Simulation summary

| Compound | Space group | Method | Modulus of rigidity (G) [GPa] | E [GPa] |
|---|---|---|---|---|
| YNiGe | #194 | r2SCAN | 42 | 110 |
| LiMg2AlO4 | #65 | r2SCAN | 127 | 303 |
| ScNb3Si4Se4 | #99 | r²SCAN+rVV10 | 47 | 114 |
| inverse Heusler Fe2CoSi | #216 | r2SCAN | 112 | 287 |
| Ba23PbSb8(BO3)8 | #156 | r2SCAN | 25 | 65 |
| Mg3Se2I2 | #166 | r2SCAN | 14 | 34 |
| Ba6Sr4V6O25 | #1 | r2SCAN | 29 | 73 |
| RhCu9Al8 | #13 | r2SCAN | 61 | 161 |
| Th5Si3 | #193 | r2SCAN | 44 | 112 |
| LaZr4SbN2 | #63 | r2SCAN | 59 | 152 |
| Tl2YSb4O12Cl | #148 | r²SCAN+rVV10 | 30 | 74 |
| SiC3 | #122 | r2SCAN | 283 | 647 |
| LiNiBi | P-62m | r2SCAN | 24 | 64 |
| CsCu4Sn2 | #166 | r²SCAN+rVV10 | 19 | 52 |
| CaMnSi | P4/nmm | r2SCAN | 46 | 108 |
| Sc4Ta2C5 | #12 | r2SCAN | 129 | 307 |
| Nb3Cu2Pb2 | #139 | r2SCAN | 14 | 38 |
| Ag2SnSeS2 | #36 | r²SCAN+rVV10 | 11 | 30 |
| Na6Ca4(O2)(SO4)6 | P1 | r2SCAN | 23 | 58 |
| Ca2TiO4 | #55 | r2SCAN | 80 | 202 |
| Mo3As | #129 | r2SCAN | 111 | 274 |
| Os3Te2Se6 | #148 | r2SCAN | 67 | 161 |
| Ta3VO | Cm | r2SCAN | 101 | 263 |
| Ti4SiB6 | #65 | r2SCAN | 184 | 436 |